Calculated properties

vdW-DF2 gives Ga7AlN5P3 (space group No. 156) a density of states within about 0.4 eV of the Fermi level of 0.050 states/eV per atom. HSE predicts that a gallium atom occupying a silicon lattice site (Ga_Si) (5-fold site) in La2VIr4Si3 (space group No. 115) (1 in every 9 substituted) has a density of states within about 0.4 eV of the Fermi level of 0.410 states/eV per atom, a spin polarisation near the Fermi level of -8.37 %, a net spin moment of the cell of 5.168 μB and a largest spin moment on one atom of 1.558 μB. N12 gives Cu2HgPbS3Se (space group Cm) a density of states within about 0.4 eV of the Fermi level of 0.378 states/eV per atom. SOGGA11 gives Ba3Sr2Sb3 (space group P63/mcm) a density of states within about 0.4 eV of the Fermi level of 0.475 states/eV per atom. AM05 predicts that Hf substituting for Zr in Zr3TiWSi3 (space group P-6c2) (1 in 12) has a density of states within about 0.4 eV of the Fermi level of 0.605 states/eV per atom. mBEEF predicts that TiNbCo16 (space group C2/m) (remark: doubtful) has a density of states within about 0.4 eV of the Fermi level of 0.635 states/eV per atom, a spin polarisation near the Fermi level of -52.17 % and a largest spin moment on one atom of 1.676 μB. r²SCAN predicts that Ti8Al2C3N3 (space group No. 164) has a density of states within about 0.4 eV of the Fermi level of 0.311 states/eV per atom. HSE12 predicts that neutral antisite gallium on the nickel sublattice (Ga_Ni) in LaRh2NiGa4 (space group No. 166) (supercell of 32 atoms) has a density of states within about 0.4 eV of the Fermi level of 0.365 states/eV per atom. HSE predicts that ZrNb5N6 (space group No. 155) has a density of states within about 0.4 eV of the Fermi level of 0.233 states/eV per atom. HISS gives In substituting for Bi in Y2BiO2 (space group I4/mmm) (11.1% In) (remark: doubtful) a density of states within about 0.4 eV of the Fermi level of 0.115 states/eV per atom. SCAN+rVV10 predicts that a lutetium atom occupying a ruthenium lattice site (Lu_Ru) (site 1 of 2) in nine-layer rhombohedral barium ruthenium trioxide (1 in every 6 substituted) has a density of states within about 0.4 eV of the Fermi level of 0.588 states/eV per atom. DFT-LDA predicts that Ge substituting for As in Sb4AsTe7 (space group P-3m1) (1 in 4) (remark: doubtful) has a density of states within about 0.4 eV of the Fermi level of 0.348 states/eV per atom.